Relaxed structures from a DFT study of these cases:
- an O vacancy near the interface of amorphous SiO2 on amorphous InGaZnO4
- an O vacancy with 2 N in place of 2 O beside it near the interface of amorphous SiO2 on amorphous InGaZnO4

They can include metastable forms and reference structures, such as a clean host or a free molecule. Learned potentials proposed many of the starting structures, and made any amorphous part.

A periodic cell (Ga20In20N2O147Si35Zn20, charge +5, net moment 1 μB), relaxed in r2SCAN:
244
Lattice="11 0 0 0 11 0 0 0 26.3236" pbc="T T T"
O 6.777 4.621 0.023
O 7.641 10.173 0.208
Si 9.31 10.211 0.161
O 4.551 10.408 0.349
O 6.646 1.995 0.467
Zn 0.482 5.828 0.462
O 1.578 7.509 0.518
O 9.844 0.686 0.624
Ga 6.199 0.258 0.742
Zn 8.669 2.249 0.667
O 2.023 2.508 0.747
O 4.524 3.832 0.7
O 1.798 10.424 0.676
In 5.385 5.9 0.991
O 9.603 6.055 1.021
O 6.752 7.512 1.175
O 9.98 9.148 1.194
In 0.781 0.994 1.574
Ga 0.905 8.828 1.848
In 8.739 7.598 1.97
Zn 2.852 3.807 2.066
O 1.007 4.822 2.115
O 8.972 3.366 2.181
Zn 4.432 9.783 2.483
O 6.106 10.936 2.521
O 2.643 8.797 2.731
O 4.42 5.674 2.787
Ga 10.596 3.797 2.869
O 10.88 7.655 3.096
O 0.605 10.423 3.103
O 0.439 2.19 3.238
O 5.906 3.019 3.212
O 3.486 0.377 3.399
Zn 3.606 7.299 3.518
Zn 7.827 2.744 3.561
Zn 0.724 6.037 3.702
Zn 7.531 10.361 3.749
O 8.162 8.539 3.757
Ga 5.543 4.676 3.89
O 2.983 3.603 4.032
O 5.029 8.548 4.031
O 8.577 0.971 4.109
In 5.217 1.277 4.079
O 7.069 5.761 4.082
Ga 2.222 10.205 4.065
O 10.305 4.735 4.495
In 10.638 0.75 4.591
Zn 6.607 7.57 4.58
O 2.345 6.384 4.694
In 9.947 8.245 4.905
Ga 2.571 2.232 5.164
O 6.351 10.963 5.265
O 1.695 0.665 5.449
O 7.347 3.197 5.51
Ga 3.011 4.912 5.61
O 4.89 4.852 5.649
O 2.443 9.165 5.574
In 8.235 5.138 5.709
O 10.175 10.057 5.747
Zn 5.095 9.482 5.763
O 4.284 1.982 5.947
O 0.211 7.075 6.136
In 8.002 1.22 6.231
O 10.212 1.986 6.228
Zn 10.907 3.798 6.168
Ga 1.978 7.546 6.308
O 8.619 7.224 6.385
O 1.933 3.578 6.473
O 6.111 7.941 6.626
Ga 5.667 3.484 6.773
O 3.1 6.24 7.133
O 9.576 4.792 7.327
In 2.042 10.487 7.276
Zn 5.167 6.369 7.394
O 4.251 10.181 7.36
O 6.272 1.794 7.481
O 6.813 4.833 7.579
Ga 10.152 6.672 7.624
Zn 9.81 10.08 7.623
Ga 4.61 0.993 7.665
Ga 7.645 8.452 7.653
O 7.88 10.438 7.666
O 1.742 8.502 8.089
Zn 10.627 1.716 8.192
O 4.301 3.799 8.192
O 8.698 2.049 8.302
O 2.874 1.252 8.386
Ga 2.571 3.092 8.366
O 0.332 10.914 8.432
Ga 8.124 3.847 8.556
O 9.536 8.247 8.569
O 0.506 5.977 8.771
O 0.799 3.108 8.962
Ga 7.16 1.025 9.076
O 4.542 7.351 9.135
In 2.41 6.778 9.152
In 4.998 9.44 9.255
O 6.905 8.493 9.427
O 5.295 0.525 9.488
Zn 0.415 9.069 9.516
Ga 10.94 4.529 9.728
O 6.935 2.913 9.84
Zn 5.191 3.649 10.003
O 9.099 4.654 9.951
O 3.313 9.875 10.487
O 7.867 0.267 10.624
O 3.383 3.026 10.55
In 8.398 9.174 10.705
In 3.267 0.935 10.825
Ga 5.131 6.696 10.789
O 1.198 7.75 10.817
O 6.274 5.343 10.852
O 10.33 9.831 10.908
O 3.353 6.105 11.047
Ga 8.055 5.364 11.348
O 9.992 2.112 11.419
In 7.932 2.189 11.545
Zn 2.555 4.411 11.544
O 0.643 4.784 11.45
Ga 10.662 0.435 11.686
O 8.925 6.938 11.756
In 2.919 8.368 11.815
O 1.437 0.739 11.972
O 5.036 8.13 12.023
In 0.098 6.783 12.311
O 6.09 2.125 12.5
Zn 10.462 3.62 12.624
O 8.229 4.048 12.637
O 7.738 9.243 12.739
O 3.741 1.004 12.993
Ga 5.979 8.953 13.368
O 2.117 7.548 13.521
O 10.054 10.85 13.462
Si 5.231 1.242 13.595
Zn 8.504 7.63 13.604
N 2.901 4.367 13.726
O 10.508 5.332 13.743
Zn 7.984 10.963 13.688
O 10.382 8.166 13.782
O 5.953 10.757 13.761
In 1.837 1.112 13.994
O 0.089 2.444 14.126
O 8.383 1.786 14.222
In 6.88 3.407 14.282
Si 10.622 9.636 14.362
O 1.268 9.879 14.475
O 6.634 7.776 14.638
N 3.056 4.634 14.774
Si 2.195 8.504 14.827
O 5.361 2.143 14.91
Si 9.747 2.271 15.024
O 6.187 5.159 14.978
O 3.725 9.104 14.988
Si 9.847 5.276 15.205
O 8.564 6.313 15.282
O 9.236 3.778 15.488
Si 6.905 6.447 15.556
O 9.945 9.703 15.823
O 2.438 1.523 15.853
O 10.04 1.299 16.265
O 10.977 5.657 16.274
Si 4.112 9.573 16.546
O 5.349 10.58 16.502
O 7.872 10.91 16.72
Si 9.476 10.884 16.836
O 6.625 6.711 17.127
O 2.779 10.244 17.154
Si 2.529 0.865 17.306
O 4.501 8.239 17.315
Si 6.475 0.26 17.443
O 6.266 1.87 17.523
O 4.219 3.82 17.564
Si 0.406 5.594 17.813
O 1.995 5.206 17.924
Si 5.499 7.288 18.14
O 1.217 1.157 18.183
O 3.782 1.382 18.216
Si 4.935 2.495 18.187
O 10.05 10.661 18.313
Si 3.471 4.939 18.432
O 0.255 7.078 18.434
O 10.508 4.499 18.572
O 4.493 6.129 18.666
O 6.444 10.656 18.935
Si 10.988 0.727 19.121
O 10.055 2.016 19.417
O 6.182 8.068 19.382
O 5.401 3 19.671
O 2.446 8.046 19.666
Si 0.942 7.471 19.836
Si 10.326 3.532 19.86
Si 5.946 9.567 20.017
O 3.224 4.36 20.122
O 4.351 9.726 20.254
O 0.55 0.1 20.481
O 0.756 3.518 20.672
O 1.124 6.08 20.664
O 0.058 8.521 20.659
Si 4.777 3.875 20.841
O 9.092 4.078 20.755
Si 3.292 8.706 20.897
Si 1.764 4.685 21.06
O 5.435 5.305 21.111
Si 0.671 9.818 21.44
O 6.659 9.802 21.429
O 4.028 7.515 21.737
O 2.221 9.501 21.814
O 4.69 3.031 22.191
Si 5.114 6.434 22.242
Si 8.719 4.014 22.326
O 6.521 7.134 22.542
O 7.322 3.234 22.593
O 2.263 4.719 22.56
O 10.835 10.068 22.774
O 6.007 0.927 22.925
O 8.966 8.187 22.936
Si 6.707 10.469 22.914
O 10.027 3.377 23.039
O 8.576 5.512 22.979
Si 5.957 2.51 23.112
O 8.289 10.734 23.19
Si 7.949 6.987 23.265
O 4.525 5.62 23.541
Si 9.454 9.657 23.461
Si 3.022 5.106 23.941
O 6.029 9.55 24.046
O 5.608 2.926 24.631
Si 10.489 3.441 24.594
O 2.374 6.397 24.693
O 0.675 2.363 24.84
O 2.907 3.754 24.831
O 7.685 6.985 24.879
O 9.756 9.671 25.045
O 10.845 4.947 25.121
O 2.866 9.131 25.082
O 2.939 0.971 25.159
Si 2.192 2.419 25.442
O 9.073 3.188 25.388
In 8.661 5.286 25.726
Si 2.778 7.618 25.703
In 6.288 8.448 25.694
Si 3.036 10.523 25.928
Si 5.814 3.298 26.19
O 4.333 7.344 26.202

A periodic cell (Ga20In20N2O147Si35Zn20, charge +6), relaxed in HSE06:
244
Lattice="11 0 0 0 11 0 0 0 26.3236" pbc="T T T"
Si 9.311 10.263 0.133
Zn 0.564 5.861 0.323
O 7.653 10.164 0.303
O 6.651 2.012 0.444
O 4.533 10.479 0.367
O 1.655 7.565 0.523
O 9.826 0.737 0.586
O 4.548 3.863 0.649
O 1.806 10.474 0.63
Ga 6.196 0.287 0.744
Zn 8.662 2.307 0.662
O 2.018 2.503 0.668
In 5.383 5.87 0.927
O 9.689 6.093 0.905
O 10.076 9.21 1.103
O 6.801 7.467 1.307
In 0.752 1.041 1.506
Ga 0.933 8.921 1.795
Zn 2.805 3.83 1.948
In 8.958 7.643 1.893
O 1.037 4.877 2.001
O 8.974 3.449 2.148
Zn 4.357 9.915 2.47
O 6.077 10.97 2.524
O 4.436 5.82 2.74
O 2.624 8.911 2.727
Ga 10.623 3.861 2.787
O 0.552 10.517 3.025
O 10.865 7.757 3.095
O 0.445 2.247 3.168
O 5.859 3.052 3.201
O 3.449 0.496 3.473
Zn 3.518 7.376 3.514
Zn 6.504 7.528 3.466
Zn 7.794 2.95 3.563
Zn 0.714 6.107 3.594
O 8.185 8.599 3.591
Zn 7.594 10.447 3.707
O 3.027 3.713 3.91
Ga 5.374 4.674 3.874
O 8.515 1.131 4.046
O 6.938 5.735 4.032
O 5.009 8.59 3.968
Ga 2.132 10.298 4.028
In 5.263 1.301 4.089
O 10.403 4.819 4.365
In 10.542 0.831 4.524
O 2.267 6.479 4.706
Ga 2.545 2.274 4.931
In 9.835 8.301 4.926
O 1.576 0.784 5.318
O 6.422 10.999 5.253
Ga 2.904 4.963 5.544
O 1.958 9.208 5.491
O 7.208 3.277 5.553
O 4.777 4.918 5.655
Zn 5.338 9.411 5.709
O 9.896 10.172 5.701
O 4.227 2.094 5.847
In 7.83 5.329 5.857
Zn 10.662 3.884 6.048
In 7.953 1.313 6.214
O 10.107 2.034 6.199
O 1.815 3.605 6.28
O 0.058 7.229 6.253
Ga 1.86 7.599 6.346
O 8.377 7.34 6.408
Ga 5.474 3.466 6.765
O 4.023 10.292 6.925
O 2.955 6.235 7.141
In 1.838 10.594 7.084
O 9.358 4.882 7.24
O 5.752 8.133 7.18
Ga 4.47 0.98 7.547
O 6.126 1.778 7.479
Zn 4.979 6.322 7.461
Ga 9.945 6.709 7.649
Zn 9.727 9.994 7.639
O 6.583 4.836 7.653
Ga 7.498 8.466 7.818
O 7.74 10.399 7.751
Ga 2.39 3.064 8.051
O 2.739 1.269 8.167
Zn 10.497 1.699 8.159
O 4.092 3.803 8.203
O 2.033 8.562 8.153
O 8.546 2.011 8.275
O 0.25 10.89 8.371
Ga 7.867 3.747 8.599
O 9.338 8.269 8.592
O 0.272 5.977 8.782
In 4.327 9.298 8.767
O 0.713 3.118 8.861
Ga 6.972 0.78 8.981
In 2.219 6.57 9.134
O 5.094 0.211 9.301
O 4.379 7.346 9.4
Ga 10.771 4.465 9.668
O 6.97 8.315 9.693
O 6.71 2.836 9.848
Zn 0.996 9.409 9.818
O 8.951 4.509 9.922
Zn 5.018 3.778 10.065
O 7.768 0.185 10.533
Ga 5.851 7.148 10.527
O 3.003 9.742 10.502
In 8.568 9.227 10.687
O 6.299 5.441 10.816
O 3.118 5.717 10.85
O 3.546 2.762 10.866
O 1.215 7.656 10.87
O 10.488 9.925 10.921
In 3.391 0.732 11.007
Zn 2.309 4.061 11.318
In 7.853 2.087 11.419
O 0.462 4.628 11.399
Ga 8.03 5.253 11.393
O 9.902 2.005 11.495
In 3.18 7.766 11.569
O 8.958 6.792 11.815
Ga 10.753 0.453 11.863
O 1.504 0.901 12.116
O 5.176 8.062 12.052
In 0.062 6.654 12.249
O 6.194 1.836 12.615
O 8.165 3.904 12.634
Zn 10.327 3.537 12.677
O 7.904 9.226 12.739
O 3.833 0.637 13.161
Ga 6.163 8.869 13.354
O 2.386 7.595 13.514
Zn 8.623 7.566 13.633
O 10.138 10.783 13.575
Si 5.314 1.021 13.725
O 10.544 5.269 13.765
O 10.525 8.105 13.807
Zn 8.084 10.938 13.812
O 6.097 10.587 13.989
In 1.975 1.359 14.074
O 0.103 2.42 14.173
N 2.88 3.957 14.213
In 6.886 3.263 14.321
O 8.44 1.757 14.412
Si 2.512 8.796 14.471
Si 10.692 9.553 14.451
O 6.76 7.622 14.576
O 1.342 9.849 14.622
N 3.176 4.835 14.783
O 5.357 2.024 14.962
O 6.346 5.021 15.095
Si 9.821 2.248 15.153
O 3.871 9.136 15.152
Si 9.959 5.242 15.262
O 8.685 6.273 15.363
O 9.389 3.758 15.631
Si 7.026 6.358 15.586
O 10.028 9.631 15.914
O 2.477 1.517 15.973
O 10.176 1.234 16.342
O 0.128 5.685 16.265
Si 4.184 9.575 16.745
O 5.445 10.531 16.712
O 7.977 10.896 16.82
Si 9.581 10.839 16.919
O 6.692 6.734 17.121
O 2.832 10.248 17.268
Si 2.591 0.872 17.423
O 4.508 8.181 17.409
Si 6.601 0.256 17.575
O 6.346 1.86 17.595
O 4.247 3.784 17.572
Si 0.497 5.628 17.819
O 2.084 5.25 17.945
Si 5.006 2.497 18.226
Si 5.585 7.256 18.171
O 1.302 1.172 18.318
O 3.868 1.373 18.302
Si 3.547 4.927 18.449
O 0.332 7.118 18.42
O 10.152 10.649 18.399
O 10.579 4.542 18.567
O 4.622 6.064 18.695
O 6.613 10.679 19.074
Si 0.03 0.765 19.204
O 10.088 2.063 19.418
O 6.275 8.065 19.389
O 5.469 3.066 19.682
O 2.511 8.055 19.674
Si 1.001 7.507 19.831
Si 10.36 3.582 19.852
O 3.263 4.374 20.135
Si 6.027 9.545 20.059
O 4.424 9.716 20.205
O 0.53 0.179 20.603
O 1.16 6.111 20.65
O 0.134 8.572 20.645
O 0.779 3.559 20.679
O 9.118 4.146 20.73
Si 4.811 3.905 20.856
Si 3.354 8.735 20.888
Si 1.795 4.719 21.053
O 5.457 5.33 21.158
O 6.639 9.716 21.517
Si 0.733 9.846 21.469
O 4.07 7.558 21.761
O 2.299 9.562 21.788
O 4.706 3.027 22.18
Si 8.723 4.037 22.292
Si 5.128 6.461 22.274
O 7.329 3.251 22.539
O 2.28 4.778 22.556
O 6.527 7.149 22.613
O 10.926 9.992 22.836
O 6.057 0.931 22.908
O 8.985 8.182 22.935
Si 6.771 10.483 22.937
O 10.015 3.366 22.991
O 8.57 5.511 23.014
Si 5.984 2.512 23.077
O 8.369 10.761 23.068
Si 7.968 6.998 23.291
Si 9.483 9.66 23.421
O 4.532 5.648 23.565
Si 3.034 5.126 23.939
O 6.176 9.635 24.165
Si 10.506 3.437 24.53
O 5.643 2.931 24.596
O 0.687 2.354 24.76
O 2.917 3.758 24.797
O 2.414 6.398 24.751
O 7.729 7.007 24.916
O 10.879 4.94 25.032
O 9.677 9.712 25.015
O 2.955 0.981 25.09
O 2.922 9.157 25.065
Si 2.196 2.415 25.366
O 9.111 3.199 25.362
In 8.702 5.27 25.679
Si 2.845 7.659 25.704
In 6.377 8.446 25.754
Si 3.051 10.56 25.894
Si 5.838 3.311 26.144
O 4.415 7.394 26.188
O 6.804 4.631 26.302

A periodic cell (Ga20In20N2O147Si35Zn20, charge +5, net moment 1 μB), relaxed in HSE06:
244
Lattice="11 0 0 0 11 0 0 0 26.3236" pbc="T T T"
O 6.749 4.628 0.029
Si 9.275 10.219 0.149
O 7.61 10.179 0.218
O 6.608 2 0.449
Zn 0.465 5.852 0.433
O 4.493 10.463 0.359
O 1.584 7.525 0.523
O 9.813 0.694 0.59
Zn 8.634 2.258 0.636
Ga 6.159 0.264 0.725
O 1.977 2.486 0.712
O 4.498 3.848 0.688
O 1.759 10.429 0.659
In 5.363 5.91 0.982
O 9.591 6.079 1.016
O 6.772 7.489 1.125
O 9.961 9.171 1.182
In 0.732 0.989 1.547
Ga 0.902 8.851 1.845
In 8.739 7.625 1.949
Zn 2.812 3.782 2.023
O 0.994 4.823 2.076
O 8.972 3.362 2.154
Zn 4.401 9.835 2.498
O 6.079 10.96 2.509
O 2.634 8.837 2.737
Ga 10.592 3.799 2.842
O 4.456 5.727 2.794
O 10.873 7.678 3.085
O 0.595 10.443 3.086
O 0.418 2.184 3.209
O 5.904 3.039 3.219
O 3.468 0.426 3.464
Zn 3.597 7.332 3.526
Zn 7.832 2.783 3.559
Zn 0.71 6.043 3.669
O 8.152 8.55 3.729
Zn 7.521 10.385 3.73
Ga 5.531 4.691 3.895
O 2.978 3.606 3.989
O 5.016 8.582 4.037
O 8.561 0.996 4.102
In 5.232 1.304 4.079
O 7.048 5.771 4.122
Ga 2.192 10.225 4.074
O 10.318 4.74 4.453
In 10.614 0.761 4.577
Zn 6.594 7.594 4.556
O 2.327 6.396 4.682
In 9.925 8.238 4.888
Ga 2.577 2.205 5.085
O 6.349 10.991 5.251
O 1.658 0.678 5.44
O 7.333 3.215 5.51
O 4.857 4.848 5.65
Ga 2.986 4.911 5.563
O 2.397 9.177 5.578
O 10.138 10.057 5.692
In 8.154 5.167 5.771
Zn 5.111 9.513 5.77
O 4.266 1.998 5.931
Zn 10.845 3.8 6.119
O 0.188 7.096 6.131
In 7.983 1.249 6.219
O 10.18 1.982 6.217
Ga 1.952 7.554 6.309
O 1.904 3.575 6.398
O 8.599 7.246 6.38
O 6.102 7.956 6.628
Ga 5.617 3.489 6.786
O 3.067 6.244 7.128
O 9.547 4.817 7.315
In 2.025 10.493 7.27
Zn 5.109 6.422 7.384
O 4.231 10.189 7.358
O 6.241 1.805 7.47
O 6.778 4.819 7.592
Ga 10.137 6.686 7.614
Zn 9.8 10.077 7.568
O 7.871 10.456 7.636
Ga 4.582 1.001 7.668
Ga 7.633 8.48 7.65
O 1.734 8.51 8.097
Zn 10.603 1.715 8.187
Ga 2.506 3.077 8.209
O 4.24 3.765 8.21
O 2.84 1.26 8.338
O 8.671 2.061 8.288
O 0.307 10.909 8.398
O 9.527 8.263 8.547
Ga 8.093 3.842 8.569
O 0.48 5.997 8.779
O 0.789 3.13 8.924
Ga 7.136 1.031 9.052
O 4.523 7.374 9.147
In 2.386 6.79 9.153
In 4.977 9.454 9.252
O 6.896 8.538 9.418
O 5.28 0.526 9.465
Zn 0.378 9.063 9.515
Ga 10.931 4.537 9.722
O 6.918 2.905 9.847
Zn 5.161 3.611 10.02
O 9.09 4.627 9.953
O 3.343 9.891 10.538
O 7.845 0.283 10.59
O 3.459 2.973 10.724
In 8.37 9.23 10.698
O 6.271 5.355 10.848
Ga 5.106 6.684 10.791
O 1.188 7.755 10.839
In 3.283 0.928 10.917
O 10.305 9.85 10.903
O 3.329 6.092 11.015
O 0.635 4.766 11.444
Ga 8.046 5.339 11.357
O 9.984 2.074 11.461
In 7.93 2.173 11.533
Zn 2.551 4.395 11.551
Ga 10.674 0.412 11.745
O 8.941 6.888 11.777
In 2.909 8.366 11.822
O 1.447 0.71 12.041
O 5.013 8.095 12.046
In 0.088 6.762 12.315
O 6.131 2.021 12.543
Zn 10.474 3.587 12.644
O 8.201 4.013 12.635
O 7.731 9.229 12.721
O 3.76 0.927 13.066
Ga 5.991 8.908 13.368
O 2.122 7.569 13.528
O 10.039 10.807 13.494
Si 5.254 1.177 13.645
Zn 8.511 7.609 13.594
Zn 7.98 10.941 13.745
N 2.914 4.443 13.798
O 10.522 5.302 13.751
O 10.386 8.142 13.801
O 5.967 10.692 13.835
In 1.856 1.083 14.053
O 0.105 2.402 14.149
O 8.402 1.774 14.268
In 6.889 3.36 14.293
Si 10.614 9.603 14.4
O 1.251 9.862 14.532
O 6.663 7.708 14.609
N 3.103 4.718 14.833
O 5.386 2.104 14.935
Si 2.188 8.489 14.855
O 6.231 5.104 15.019
O 3.711 9.091 15.032
Si 9.769 2.247 15.057
Si 9.876 5.254 15.219
O 8.592 6.279 15.304
O 9.291 3.757 15.524
Si 6.939 6.406 15.566
O 9.912 9.672 15.847
O 2.445 1.489 15.905
O 10.057 1.261 16.288
O 0.009 5.663 16.273
Si 4.109 9.546 16.584
O 5.346 10.551 16.554
O 7.867 10.914 16.75
Si 9.468 10.861 16.861
O 6.644 6.712 17.125
O 2.784 10.215 17.205
O 4.502 8.204 17.331
Si 2.535 0.832 17.355
Si 6.471 0.248 17.479
O 6.248 1.854 17.559
O 4.183 3.787 17.582
Si 0.414 5.601 17.816
O 2.004 5.233 17.941
Si 5.517 7.265 18.144
O 1.222 1.114 18.225
Si 4.918 2.48 18.215
O 3.779 1.358 18.268
O 10.044 10.636 18.335
Si 3.472 4.931 18.443
O 0.238 7.077 18.444
O 10.52 4.493 18.559
O 4.526 6.092 18.665
O 6.459 10.644 18.967
Si 10.973 0.708 19.139
O 10.053 2.009 19.394
O 6.19 8.055 19.386
O 5.389 3.016 19.683
O 2.429 8.034 19.677
Si 10.32 3.522 19.837
Si 0.925 7.467 19.845
Si 5.943 9.548 20.027
O 3.208 4.365 20.133
O 4.347 9.7 20.245
O 0.501 0.104 20.52
O 0.738 3.517 20.668
O 9.066 4.048 20.709
O 1.099 6.074 20.665
O 0.052 8.519 20.671
Si 4.757 3.881 20.852
Si 3.278 8.702 20.897
Si 1.741 4.683 21.06
O 5.41 5.309 21.13
O 6.63 9.791 21.447
Si 0.66 9.813 21.456
O 3.999 7.516 21.749
O 2.217 9.515 21.805
O 4.669 3.026 22.191
Si 8.689 4.021 22.277
Si 5.081 6.437 22.254
O 7.296 3.247 22.57
O 2.23 4.728 22.562
O 6.477 7.145 22.567
O 10.841 10.035 22.804
O 6.007 0.938 22.932
O 8.555 5.535 22.863
O 8.93 8.198 22.909
Si 6.708 10.482 22.915
O 9.987 3.396 23.012
Si 5.943 2.52 23.105
Si 7.935 6.979 23.223
O 8.295 10.748 23.151
Si 9.433 9.653 23.447
O 4.487 5.621 23.544
Si 2.988 5.107 23.942
O 6.054 9.584 24.074
O 5.596 2.948 24.62
Si 10.446 3.469 24.564
O 2.356 6.394 24.712
O 0.628 2.389 24.807
O 2.87 3.75 24.822
O 7.699 6.949 24.84
O 9.69 9.655 25.036
O 2.875 0.965 25.121
O 10.797 4.969 25.097
O 2.854 9.136 25.08
Si 2.142 2.414 25.409
O 9.039 3.215 25.367
Si 2.776 7.627 25.703
In 6.325 8.418 25.659
In 8.637 5.289 25.754
Si 2.998 10.535 25.916
Si 5.786 3.31 26.181
O 4.335 7.354 26.186

A periodic cell (Ga20In20N2O147Si35Zn20, charge +5, net moment 1 μB), relaxed in HSE06:
244
Lattice="11 0 0 0 11 0 0 0 26.3236" pbc="T T T"
O 6.746 4.664 0.02
Si 9.277 10.248 0.136
O 7.613 10.211 0.199
O 4.491 10.503 0.336
O 6.61 2.037 0.431
Zn 0.474 5.895 0.41
O 1.586 7.569 0.511
O 9.814 0.726 0.564
Zn 8.638 2.286 0.617
O 1.758 10.463 0.632
Ga 6.162 0.299 0.69
O 1.974 2.516 0.688
O 4.492 3.886 0.674
In 5.363 5.948 0.972
O 9.604 6.124 1.002
O 6.777 7.522 1.126
O 9.963 9.209 1.176
In 0.732 1.023 1.523
Ga 0.908 8.891 1.833
In 8.747 7.659 1.947
Zn 2.813 3.816 2
O 1.011 4.872 2.049
O 8.992 3.424 2.107
Zn 4.405 9.872 2.458
O 6.097 10.996 2.472
O 2.636 8.877 2.721
Ga 10.608 3.852 2.813
O 4.475 5.779 2.786
O 10.885 7.713 3.07
O 0.604 10.486 3.061
O 0.425 2.234 3.171
O 5.931 3.102 3.172
O 3.489 0.453 3.418
Zn 7.858 2.859 3.519
Zn 3.598 7.375 3.508
Zn 0.736 6.083 3.651
O 8.171 8.6 3.72
Zn 7.546 10.437 3.696
Ga 5.558 4.741 3.876
In 5.25 1.356 4.005
O 2.99 3.665 3.959
O 5.031 8.622 3.983
O 8.588 1.055 4.051
O 7.082 5.818 4.099
Ga 2.205 10.274 4.056
O 10.339 4.789 4.429
In 10.641 0.816 4.548
Zn 6.6 7.63 4.511
O 2.337 6.455 4.676
In 9.957 8.287 4.87
Ga 2.6 2.268 5.064
O 6.363 0.052 5.204
O 1.682 0.735 5.395
O 7.378 3.29 5.458
O 4.882 4.911 5.626
Ga 3.01 4.977 5.55
O 2.371 9.228 5.568
Zn 5.131 9.556 5.695
O 10.161 10.112 5.659
O 4.322 2.072 5.842
In 8.174 5.225 5.769
In 8.013 1.323 6.149
Zn 10.86 3.855 6.097
O 0.203 7.149 6.139
O 10.211 2.03 6.196
Ga 1.967 7.609 6.33
O 1.923 3.638 6.363
O 8.612 7.306 6.36
O 6.089 7.99 6.589
Ga 5.636 3.557 6.759
O 3.072 6.292 7.129
O 9.576 4.878 7.316
O 4.256 10.22 7.277
In 2.035 10.553 7.261
O 6.287 1.883 7.405
Zn 5.087 6.49 7.418
Ga 4.642 1.033 7.53
Zn 9.824 10.138 7.532
O 6.812 4.853 7.596
Ga 10.147 6.737 7.612
Ga 7.638 8.537 7.567
O 7.899 10.523 7.555
O 2.908 1.326 8.136
O 1.77 8.562 8.114
Zn 10.652 1.756 8.174
Ga 2.549 3.116 8.154
O 4.266 3.842 8.171
O 8.716 2.116 8.255
O 0.315 10.941 8.406
O 9.549 8.329 8.523
Ga 8.094 3.858 8.583
O 0.445 6.094 8.843
Ga 7.239 1.043 8.948
O 0.841 3.183 8.906
In 4.968 9.432 9.133
In 2.394 6.826 9.213
O 4.505 7.411 9.196
O 5.435 0.496 9.307
O 6.905 8.579 9.306
Zn 0.344 9.041 9.486
Ga 10.946 4.576 9.703
O 6.92 2.927 9.873
Zn 5.207 3.89 9.961
O 9.111 4.551 9.998
O 7.988 0.293 10.46
O 3.53 10.119 10.511
In 8.342 9.227 10.608
O 3.671 2.918 10.762
O 3.364 5.755 10.768
O 6.247 5.505 10.864
Ga 4.917 6.734 10.923
O 1.298 7.816 10.874
In 4.201 1.002 10.998
O 10.284 9.695 10.974
O 0.675 4.702 11.437
Ga 8.013 5.284 11.361
In 7.938 2.076 11.541
Zn 2.554 4.211 11.495
O 10.056 1.875 11.637
O 9.025 6.756 11.784
Ga 10.66 0.171 11.953
In 2.563 9.09 11.955
O 6.006 1.372 12.243
O 4.713 8.115 12.159
In 0.183 6.73 12.338
O 1.415 10.89 12.434
Zn 10.654 3.454 12.632
O 7.998 3.905 12.616
O 7.599 9.138 12.595
O 3.751 0.74 13.205
Ga 5.907 8.772 13.354
Zn 8.468 7.548 13.477
O 2.053 7.694 13.467
Si 5.294 0.957 13.669
O 10.547 5.152 13.717
O 9.913 10.581 13.669
N 2.926 4.375 13.788
Zn 7.922 10.774 13.799
O 10.32 7.966 13.921
O 5.961 10.491 14.065
In 1.882 0.811 14.235
O 8.415 1.668 14.177
O 0.184 2.204 14.159
In 7.058 3.376 14.452
O 6.71 7.555 14.53
Si 10.489 9.395 14.616
O 5.556 2.076 14.754
N 3.129 4.726 14.797
Si 2.124 8.336 14.947
O 1.083 9.663 14.943
Si 9.796 2.072 14.993
O 6.232 5.009 15.24
Si 9.906 5.134 15.191
O 3.578 9.077 15.159
O 8.612 6.121 15.327
O 9.319 3.606 15.458
Si 6.99 6.348 15.614
O 2.549 1.381 16.009
O 9.676 9.468 16.006
O 10.034 1.085 16.233
O 0.036 5.557 16.244
O 5.218 10.57 16.64
Si 4.019 9.519 16.694
O 7.765 10.958 16.773
Si 9.352 10.775 16.917
O 6.716 6.801 17.142
O 4.498 8.174 17.38
O 2.733 10.16 17.418
Si 6.376 0.262 17.517
Si 2.507 0.783 17.489
O 6.134 1.865 17.553
O 4.087 3.751 17.594
Si 0.411 5.593 17.798
O 2.01 5.296 17.952
O 1.127 1.118 18.222
Si 5.555 7.264 18.168
Si 4.838 2.482 18.274
O 3.706 1.359 18.437
Si 3.468 4.949 18.45
O 0.206 7.078 18.404
O 9.932 10.643 18.399
O 10.525 4.487 18.55
O 4.6 6.04 18.647
O 6.424 10.669 19.007
Si 10.892 0.72 19.16
O 9.992 2.033 19.414
O 6.198 8.062 19.419
O 5.375 3.072 19.692
O 2.409 7.996 19.673
Si 10.304 3.543 19.844
Si 0.887 7.466 19.815
O 3.192 4.414 20.145
Si 5.921 9.553 20.054
O 4.321 9.683 20.239
O 0.455 0.127 20.529
O 1.026 6.076 20.648
O 0.023 8.539 20.624
O 0.728 3.52 20.667
O 9.056 4.101 20.702
Si 4.74 3.928 20.867
Si 3.246 8.691 20.888
Si 1.71 4.708 21.06
O 5.407 5.346 21.146
Si 0.627 9.819 21.436
O 6.598 9.807 21.472
O 3.967 7.524 21.763
O 2.183 9.517 21.777
O 4.648 3.06 22.197
Si 8.672 4.056 22.269
Si 5.064 6.465 22.273
O 7.281 3.276 22.552
O 2.203 4.777 22.558
O 6.45 7.186 22.594
O 10.824 10.032 22.792
O 5.995 0.973 22.926
O 8.528 5.566 22.859
O 8.905 8.224 22.897
Si 6.692 10.517 22.928
O 9.975 3.433 22.995
Si 5.93 2.554 23.101
Si 7.916 7.008 23.23
O 8.283 10.776 23.152
Si 9.416 9.672 23.442
O 4.473 5.641 23.555
Si 2.968 5.139 23.94
O 6.038 9.634 24.097
Si 10.437 3.5 24.546
O 5.59 2.986 24.613
O 2.345 6.428 24.71
O 0.617 2.416 24.785
O 2.857 3.778 24.806
O 7.699 6.98 24.846
O 9.688 9.67 25.027
O 2.869 0.996 25.092
O 10.793 4.997 25.083
O 2.858 9.169 25.057
O 9.028 3.247 25.345
Si 2.131 2.44 25.388
Si 2.777 7.666 25.693
In 6.328 8.449 25.663
In 8.638 5.316 25.761
Si 2.997 10.569 25.892
Si 5.782 3.348 26.174
O 4.335 7.39 26.174
